At the DFT-HSE06 level, the complex formed by a substitutional Ti impurity at the Si site and the H interstitial in β-N₄Si₃ (P6₃/m) (μ_tot(q = +1) = 0 μB, μ_tot(q = 0) = 1 μB, q = 0 in a metastable atomic configuration) (remark: such values missed their lab check) shows a relaxation energy (charge +1, from the geometry of charge 0) of 0.80 eV, a Huang Rhys factor (charge +1, from the geometry of charge 0) of 11, an effective phonon energy (charge +1, along the +1/0 configuration coordinate) of 66 meV, a relaxation energy (charge 0, from the geometry of charge +1) of 0.80 eV, a Huang Rhys factor (charge 0, from the geometry of charge +1) of 11 and an effective phonon energy (charge 0, along the +1/0 configuration coordinate) of 63 meV. According to DFT-HSE06, the complex formed by a substitutional Sc impurity at the Al site and the H interstitial in wurtzite AlN (total magnetic moment 1 μB for q = 0 and 0 μB for q = -1) (remark: one charge is never the lowest (negative U); such barriers missed their lab check, and real ones can be far lower) has a classical capture barrier from the configuration-coordinate curves (electron capture at charge 0) of 0.87 eV, a Marcus capture barrier (electron capture at charge 0) of 1.18 eV, a classical capture barrier from the configuration-coordinate curves (hole capture at charge -1) of 0.47 eV and a Marcus capture barrier (hole capture at charge -1) of 0.17 eV. According to r2SCAN ΔSCF on r2SCAN+rVV10 geometries, a C atom (bonded to 3 H and C; one of 2 alike) of intact adsorbed Ru(EtCp)2 on distorted cubic TaN(100) without adsorbates (areal coverage of 0.65 per square nanometer) (remark: its lab check passed, but had no case like this; the thin slab distorts; the surface is metastable, as it has a lower form; a lower magnetic state wasn't used; partly dissociated, with a bond stretched by over 18%; the slab is probably too thin, so it may be 0.4 eV off; a bond of the surface opens; the hole is probably overscreened in this small cell; a charge-transfer final state, so the main line may lie higher) has a core-level C 1s binding energy (from the Fermi level, calibrated to one measured line) of 285.97 eV. According to DFT-HSE06, migration of the Ca_Be–V_Be pair in wurtzite BeO (path: the lowest for long-range travel within one plane, charge -2) (remark: not checked against measurements) has a migration barrier of 2.20 eV. According to rev-vdW-DF2, the reaction Al(acac)(CH3)* → Al(CH3)* + acac* on Al/Cu-terminated η2-CuAl(001) (axes b < c < a) (acac: acetylacetonate) has a Al-O distance in the transition state (breaking bond) of 3.25 Å, a magnitude of the transition state's imaginary frequency (rigid slab) of 43 cm-1 and a zero-point correction to the forward barrier of -0.03 eV. At the r2SCAN+rVV10 level, one Ga atom on free-standing monolayer 1H-WSe2 with a vacancy of one W and three of its Se neighbours (cut from the upper face) (remark: not checked against measurements; leaving the opening costs more) shows a barrier to pass through the sheet from its deepest site of 0.98 eV. At the r2SCAN+rVV10 level, GeH₄ adsorbed on fluorinated anatase TiO₂(101), with 5.2 terminal F and 5.2 bridging F per nm² (0.86 intact molecules per nm²) shows a net Bader charge on the adsorbate of 0.03 e and a vacuum level shift on adsorption of -0.04 eV. According to DFT-r2SCAN, zinc-doped Si₃Ge (P-4m2) containing 7.5×10²⁰ cm⁻³ of substitutional Zn_Ge (6.25% of that sublattice) (ordered alloy, periodic dopants in charge state q = 0, undoped lattice parameters from r2SCAN, w/o SOC) (remark: not checked against measurements) has a Fermi level below the valence band edge (undoped host with as many holes in rigid bands) of 0.430 eV and a density of states at the Fermi level (undoped host with as many holes in rigid bands) of 5.9e+21 per eV per cm³. According to DD-r2SCAN, a substitutional Tc impurity at the Sn site in rutile O₂Sn (most stable geometry for each charge state) (remark: the supercell may bias an open shell's anisotropy; not checked against measurements) has a lowest principal value of the elastic dipole (positive if it expands the crystal) (charge 0) of -3.6 eV, a middle principal value of the elastic dipole (positive if it expands the crystal) (charge 0) of -3.6 eV and a highest principal value of the elastic dipole (positive if it expands the crystal) (charge 0) of -3.2 eV. According to PBEsol on HSE06 geometries, the complex formed by a substitutional N impurity at the O site and a substitutional Zr impurity at the Al site in α-Al₂O₃ (R3̄c) (charge -1, spin 1/2, about C1 symmetry, nucleus: O with 3 Al at 1.80 to 1.95 Å and 1 Zr at 2.09 Å, 2.09 Å from the atom with the most spin) has an isotropic ¹⁷O hyperfine coupling a of 2.21 MHz, an axial ¹⁷O hyperfine coupling b (A∥ = a + 2b) of -6.62 MHz, a quadrupole coupling eQVzz/h of ¹⁷O of 2.15 MHz and a net spin on the atom (in its Voronoi cell) of 0.073 electrons. According to DFT-r2SCAN, BN in the cubic F-43m structure with 6.25% of the B atoms replaced by Be (5.3×10²¹ cm⁻³) (periodically doped with neutral impurities, r2SCAN cell parameters from before doping, excluding SOC) (remark: the same calculation in HSE06 missed its lab check) has an optical effective mass of the holes of 0.811 m_e and a unscreened plasma energy of 3.01 eV. According to r2SCAN on HSE06 geometries, the vanadium interstitial in zinc-blende GeSi (F4̄3m) (an ordered alloy, charge 0, spin 1/2, about C3v symmetry, nucleus: Ge with 4 Si at 2.38 to 2.40 Å, 4.91 Å from the atom with the most spin) (remark: the ground state is unsure; the isotropic part lacks core polarization) has an isotropic ⁷³Ge hyperfine coupling a of -24.3 MHz and an axial ⁷³Ge hyperfine coupling b (A∥ = a + 2b) of -1.84 MHz. At the CCSD(T)//ωB97X-D3(BJ) level, the gas-phase dissociative ionization e⁻ + CoMe(CO)3 → Co(CO)3⁺ + CH3 + 2 e⁻ (remark: not checked against measurements; a large triples correction; a ground state's spin is unsure) shows a thermochemical threshold energy at 0 K of 9.44 eV. According to HSE06 on r2SCAN+rVV10 geometries, monolayer α-In₂Se₃-type Al₂SeTe₂ whose planes run Se, Al, Te, Al, Te from the bottom (optimized from a polar initial structure, lower metal tetrahedrally and upper metal octahedrally coordinated) (remark: not checked against measurements; another form is lower than the polar one) has a theoretical band gap of 0.76 eV. At the RPBE + dilute-defect thermodynamics level, Al₆Re (Cmcm) (Re-rich by 0.2 at.%) (remark: the same calculation in r2SCAN missed its lab check on diffusion in compounds; a lower path may exist) shows an effective activation energy at 300 °C of diffusion by the Re interstitial, formation plus migration (along b) of 2.47 eV. According to transition-state theory with Eckart tunneling on ωB97M-V//ωB97X-D3(BJ), the gas-phase oxidative addition Ir(EtCp)(CO) + NH3 → IrH(EtCp)(NH2)(CO) (remark: this method missed its lab check on rates; needs a change of spin, so may be far slower; overstated, as the saddle lies below the reactants; may be far slower at low pressure; strong spin-orbit coupling is left out) has a log10 of the reaction probability per collision (100 °C, singlet path, high-pressure limit) of -0.3, a log10 of the reaction probability per collision (200 °C, singlet path, high-pressure limit) of -1.1, a log10 of the reaction probability per collision (300 °C, singlet path, high-pressure limit) of -1.7 and a log10 of the reaction probability per collision (400 °C, singlet path, high-pressure limit) of -2.2. According to DFT-HSE06, N on Si's site near the interface of pseudomorphic Si0.5Ge0.5 on Si(001) (3.1 Å on the silicon side of interface no. 1) (remark: one site in one model; this method missed its lab check) has a transition level above valence band of Si0.5Ge0.5 (0/-1) of 0.37 eV. At the rev-vdW-DF2 on r2SCAN+rVV10 geometries level, one CO₂ molecule on suspended monolayer hexagonal BN with a 13-atom hole of the three rings around one B whose 9 rim atoms are each passivated by one H (remark: r2SCAN+rVV10 missed its lab check on the few such cases measured; partly strain, at r2SCAN+rVV10's lattice constant; only a gas that has settled in a well meets a barrier) shows an energy relative to the free gas (at the transition state for passing through) of -0.148 eV. According to DFT-HSE06, Si_Al point defect close to the interface of amorphous Al₂O₃ on amorphous SiO₂ (layer: amorphous Al₂O₃, distance from interface 2: 4.9 Å, bonded atoms: 5 O) (remark: one site in one model; a metastable level; the glass itself may hold the carrier; involves a charge at which the stack's own anions bond to each other; this method missed its lab check; includes rebonding) has a mass-weighted displacement ΔQ between the charge states (+3/+2) of 4.4 amu^½ Å. At the DFT-HSE06 level, Ni on Ga's site in CuAu-ordered GaAlAs2 (P-4m2) (an ordered alloy) (remark: a charge may not be stable; this method missed its lab check) shows a lowest stable charge of -2 e. According to LAK on r2SCAN geometries, a Zn atom (bonded to 5 O; 3.80 Å from the defect) at an O vacancy holding one H (charge -1; as H on metal; the missing O was bonded to 2 Ga and 1 Zn; nearest metals Ga at 1.8 Å, Ga at 1.8 Å, Zn at 2.4 Å, Zn at 3.0 Å and Zn at 3.3 Å) in amorphous gallium-zinc oxide (1:1 Ga:Zn) (remark: such values missed their lab check; a learned potential made the glass; metals trap two of the electrons) has a quadrupole coupling C_Q of ⁶⁷Zn of -31.0 MHz. According to DFT-r2SCAN, a Ga atom (bonded to 5 O at 1.82 to 2.27 Å) in amorphous indium gallium zinc oxide with an atomic ratio of In:Ga:Zn = 1:4:1 (melt-quench model no. 4, without defects) (remark: such values missed their lab check; a learned potential made the glass) has a quadrupole coupling C_Q of ⁷¹Ga of -20.4 MHz and a field-gradient asymmetry η of 0.64. At the rev-vdW-DF2 level, IrH(CO)₄ adsorbed on O-precovered Ir(111) with 7.8 O atoms per nm² (1.03 nm² surface supercell) (remark: this method missed its lab check on clean surfaces; the layer rearranges into a higher form than its reference, and a lower one may exist; an adsorbed state may be short-lived) shows an adsorption energy (negative if bound) of -1.10 eV. At the r2SCAN ΔSCF on r2SCAN+rVV10 geometries level, a C atom (in C3H9Si; bonded to 3 H and Si, and to Ta of the surface; one of 2 alike) of reacted SiMe3Cl (split into C3H9Si (on Ta) and Cl (on Ta)) on adsorbate-free Ta(110) (areal coverage of 0.81 per square nanometer) (remark: not checked against measurements; other products may be lower) shows a core-level C 1s binding-energy shift (relative to C bonded to 3 H and Si in gaseous SiMe3Cl, after adding the adsorbate-free surface's work function) of -1.35 eV, an initial-state part of the C 1s shift (relative to C bonded to 3 H and Si in gaseous SiMe3Cl, after adding the adsorbate-free surface's work function) of 1.57 eV and a final-state (screening) part of the C 1s shift (relative to C bonded to 3 H and Si in gaseous SiMe3Cl, after adding the adsorbate-free surface's work function) of -2.92 eV.